Simulation summary

At the HSE06 level, α-Ni2SiO4(110) surface (top layer half a plane of Ni, then 2 O, SiO, O, Ni, half a plane of Ni and Ni, from the bulk band edges) shows an E_vac − E_VBM of 5.17 eV.

At the r2SCAN level, Y3Mg3IrPdCu(10-10) surface (P-6) (top layer Mg, then Pd) shows a work function φ of 3.55 eV.

At the r2SCAN level, a randomly substituted solid solution of Er0.75Gd0.25VO4 (I41/amd) shows an average volume per atom of 13.1 A^3/atom.

At the DD-RSH-CAM level, a vacancy on the Se sublattice in HgZn2Se3 (Cc) (4a (0.14, 0.09, 0.4)) shows a (0/2+) level relative to the valence band maximum of 0.93 eV and a (0/2+) level's depth below the conduction band minimum of 0.95 eV.

At the HSE06 level, La replacing Cd in wurtzite CdSe (P63mc) (remark: further charges may be stable) shows a (0/+) level relative to the valence band maximum of 1.57 eV and a (0/+) level's depth below the conduction band minimum of 0.02 eV.

At the r2SCAN with HSE06 band edges level, Be replacing Al in cubic AlP (in the growth regime where the defect forms most readily) shows an E_form (EF at midgap) of 0.54 eV.

According to r2SCAN with HSE06 band edges, As replacing Si in β-Si3N4 (remark: further charges may be stable) has a no-phonon line energy for electron trapping by the defect in charge state 0 of 3.13 eV, a relaxation energy for electron capture in charge state 0 of 2.16 eV, a ⟨ħω⟩ (e⁻ capture, initial q = 0) of 61 meV, a classical CC-diagram barrier to nonradiative electron trapping by a defect of charge 0 of 0.11 eV, a luminescence band maximum for radiative capture of an electron by the defect with charge 0 of 0.97 eV and a PL band width W(300 K) for electron capture by the 0 state of 0.94 eV.

According to r2SCAN+rVV10 with HSE06 band edges, Sm on Ag's site in AgIn2PSe2 (I-4m2) (remark: further charges may be stable; 4f levels left out) has a (+/2+) level relative to the valence band maximum of 0.82 eV, a (+/2+) level's depth below the conduction band minimum of 0.04 eV, a (0/+) level relative to the valence band maximum of 0.85 eV and a (0/+) level's depth below the conduction band minimum of 0.01 eV.

At the HSE06 level, Ba8HfTi7O24(100) surface (I4mm) (top layer Ba8O8, then HfTi7O16, from the bulk band edges) shows an E_vac − E_VBM of 3.73 eV.

According to r2SCAN, CaAu4Al8Si(100) surface (P4mm) (top layer Au2Al4Si, then CaAu2Al4) has a work function φ of 4.61 eV.

At the r2SCAN level, TiMnSi2(010) surface (Pbam) (top layer half a plane of Mn, then 2 Ti) shows a mean tensile surface stress (τ11 + τ22)/2 of 1.2 N/m.

According to r2SCAN, La2CuS4(001) surface (P21/c) (top layer S, then La, from the bulk band edges) has an electron affinity of 2.24 eV.

According to r2SCAN, CuAu2F8(011) surface (P21/c) (top layer F, then F, Au and F) has an outward displacement of the outermost F atoms relative to the slab centre of -0.19 Å.

At the r2SCAN+rVV10 with HSE06 band edges level, interstitial Cr in rhombohedral Sb2Te3 (R-3m) (remark: further charges may be stable) shows a number of unpaired electrons in the +1 charge state of 5.

At the r2SCAN+rVV10 level, Ba3O(010) surface (Cmme) (top layer half a plane of Ba, then Ba and O) shows a work function φ of 2.32 eV.

According to r2SCAN, Hf3NbC4(01-12) surface (R-3m) (top layer half a plane of Hf, then 2 C) has an outward displacement of the outermost Hf atoms relative to the slab centre of -0.14 Å.

According to r2SCAN with HSE06 band edges, a vacancy on the O sublattice in Lu4Hf3O12 (P-1) (Wyckoff position 2i (0.17, 0.43, 0.57), at the chemical potential limit that most favours the defect) (remark: further charges may be stable) has an E_form (EF at midgap) of -0.70 eV.

At the r2SCAN with HSE06 band edges level, a vacancy on the Ti sublattice in Ti2SnO6 (P-31m) (in the growth regime where the defect forms most readily) (remark: further charges may be stable) shows a defect formation energy at the valence band maximum (q = -4) of 12.55 eV.

According to r2SCAN with HSE06 band edges, a vacancy on the Sc sublattice in spinel ZnSc2O4 has a PL band width W(300 K) for electron capture by the -2 state of 0.65 eV.

At the r2SCAN level, HoNiGe2(010) surface (Cmcm) (top layer Ge, then Ho) shows a mean tensile surface stress (τ11 + τ22)/2 of 1.0 N/m.

At the r2SCAN+rVV10 with HSE06 band edges level, a Li interstitial defect in antifluorite Na2Se shows a (0/+) level relative to the valence band maximum of 2.96 eV and a (0/+) level's depth below the conduction band minimum of 0.09 eV.

According to HSE06, a vacancy on the Zn sublattice in ordered Mg0.2Zn0.8O (P3m1) (1a (0, 0, 0.4)) has a (-/0) level relative to the valence band maximum of 0.45 eV, a (-/0) level's depth below the conduction band minimum of 2.27 eV, a (2-/-) level relative to the valence band maximum of 1.18 eV and a (2-/-) level's depth below the conduction band minimum of 1.55 eV.

At the r2SCAN level, the (001) surface of Dy2MgGe2 (P4/mbm) (ending in 2 Dy over MgGe2) shows a work function φ of 3.53 eV.

At the r2SCAN level, BaRhN(001) surface (P42/mmc) (top layer half a plane of Ba, then RhN) shows a mean tensile surface stress (τ11 + τ22)/2 of 1.1 N/m.